compound, system, functional, remark, result
non-crystalline In–Ga–Zn oxide with [In]:[Ga]:[Zn] = 5:1:3, "O atom (bonded to 2 In and 1 Zn; 3.05 Å from the defect) at interstitial H (charge -1; as a hydroxyl; nearest metals Zn at 2.6 Å, In at 2.8 Å, In at 2.9 Å, In at 3.1 Å and In at 3.1 Å)", DFT-r2SCAN, "not checked against measurements; a learned potential made the glass; metals trap two of the electrons, and in HSE06 such forms are almost never as stable as charge +1; includes a lasting rearrangement of the glass; without the cell's charged background, about 0.2 eV higher per unit of positive charge; with the core hole its sign may differ", initial-state O 1s core-level shift (CLS) from the mean O binding energy in the defect-free film -0.23 eV; initial-state O 1s core-level binding energy shift relative to the same atom in the defect-free structure -0.01 eV
C diffusion from a deeper to a shallower site at Co/Si-terminated CoSi(100), "1.3 C/nm², subsurface (≤ 2.15 Å deep) → surface, most stable site of each", RPBE + harmonic transition-state theory on rescaled rev-vdW-DF2 geometries and vibrations, "not checked against measurements; almost no barrier, so only a formal rate", log₁₀ rate constant (s⁻¹) at 200 °C 13.0; log₁₀ rate constant (s⁻¹) at 300 °C 13.0; log₁₀ rate constant (s⁻¹) at 400 °C 13.0
Ga in place of Zn at the 180° domain wall on (21-30) in wurtzite ZnO, "an IDB* with a kink every 2½ cells, whose step moves those kinks, charge +1, one defect per 89 Å² of wall", LDA on r²SCAN+rVV10 geometries, "not checked against measurements; uncorrected for its images' field, which can attract the wall", defect–domain-wall binding energy (positive = attractive) 0.083 eV; unsigned energy difference of the defect between the two domains 0.000 eV
the aqueous reaction HF + SiCl(OH)3 → HCl + SiF(OH)3, "undissociated molecules at 1 mol/L in pure water, no explicit solvent", ωB97M-V/SMD//B3LYP-D4, checked against only a few measurements; the continuum hydrates HF too weakly, ΔrG(25 °C) -43.9 kJ mol⁻¹; ΔrE (electronic) -37.9 kJ mol⁻¹
the reaction SiCl3I* → SiCl2I* + Cl* on Si-terminated tetragonal WSi2(112), -, RPBE//rev-vdW-DF2, not checked against measurements, ΔE of reaction with adsorbates at infinite separation -1.47 eV
scission by aqueous OH⁻ of the Ge–N bond in a Ge(OH)3-NH2 cluster modeling the oxidized surface of germanium nitride, "extra explicit waters: 3, etchant: 1 M, mechanism: associative", LC-ωPBE-D3(BJ)/SMD//B3LYP-D4, this method missed its lab check, Gibbs free energy change for forming the third intermediate (adduct) from the isolated reactants at 25 °C -10.7 kJ mol⁻¹; Gibbs free energy of the fourth transition state (Ge-N bond cleavage) relative to the separated reactants at 25 °C -4.5 kJ mol⁻¹; ΔG of the product complex vs. separated reactants (25 °C) -22.0 kJ mol⁻¹
one additional F atom incorporated in an amorphous Mo2C matrix, "in one cell, at the highest saddle of the easiest endless path, with nearby atoms Mo 2.09, Mo 2.16, Mo 2.20, Mo 2.44, Mo 2.55 Å away, without zero-point energy", DFT-r2SCAN, not checked against measurements; for H in metallic glasses such barriers are mostly above the measured ones; a learned potential made the glass, permeability activation energy EΦ per atom referenced to F2(g) 0.10 eV; activation barrier for diffusion 2.24 eV
"α-quartz SiO2(0001) with 9.7 OH per nm² before adsorption, all in geminal Si(OH)2 pairs, after taking up 1.4 HCl per nm²", "removal of one surface atom as H2O(g), periodic surface cell, 1.44 nm² in area", rev-vdW-DF2//r²SCAN+rVV10, not checked against measurements; an upper bound, "energy required for removal at the least strongly held site found, any ligands being taken from the surface 0.83 eV"
amorphous InGaZnO4, "Zn atom (neighbours O at 1.85, 1.89 and 1.93 Å; nearest metal Ga at 3.00 Å; 3.32 Å from the defect) at an O vacancy (charge +2; the missing O was bonded to 1 Ga and 2 Zn; nearest metals Zn at 1.9 Å, Ga at 2.1 Å, Zn at 2.6 Å, Zn at 2.8 Å and Zn at 3.3 Å)", DFT-r2SCAN, "not checked against measurements; a learned potential made the glass; without the cell's charged background, about 0.2 eV higher per unit of positive charge; with the core hole its sign may differ", initial-state Zn 1s core-level shift (CLS) from the mean Zn binding energy in the defect-free film 0.49 eV; initial-state Zn 1s core-level binding energy shift relative to the same atom in the defect-free structure 0.88 eV
a-Si3N4 with an areal density of 4.3 per nm² for NH2 and 4.3 per nm² for NH, "reaction N-H* + RuCpEt(CO)2 → N-RuEt(CO)2* + CpH (RuCpEt(CO)2 = dicarbonyl(cyclopentadienyl)(ethyl)ruthenium), supercell area 1.16 nm², p_gas = 10 Pa", transition-state theory on r²SCAN+rVV10, this method missed its lab check on sticking probabilities; a higher saddle may lie on the way; its edge-sharing tetrahedra may be unusually reactive; one patch of a glass that a learned potential made; the slab has a lower form, "Arrhenius activation energy of the reaction from the adsorbed state at 250 °C 1.55 eV; log10 A (s⁻¹), reaction from the adsorbed state, 250 °C 12.1; decadic logarithm of the rate coefficient in s⁻¹ for reaction out of the adsorbed state at 250 °C -2.8; log10 of the reverse rate constant in s⁻¹ at 250 °C 9.1; decadic logarithm of the reaction probability per incident molecule at 250 °C -13.8"
short-circuited RuO2(101)/AlN(0001)/RuO2(101) capacitor with a wurtzite film and O-terminated electrodes, "8-cation-layer single-domain film, rutile-type RuO2 coherently strained to it", TASK on r²SCAN+rVV10 geometries, not checked against measurements; an electrode reconstructed; an interface reacted, out-of-plane electric field E_film (negative if opposed to the polarization P) -8.5 MV/cm
"SiIN(CH3)2(ads) on Si-terminated TiSi2(111), C54 phase", -, RPBE//rev-vdW-DF2, the same calculation in rev-vdW-DF2 missed its lab check, "formation energy relative to CH4(g), NH3(g), SiH4(g), HI(g) and H2(g) 1.34 eV"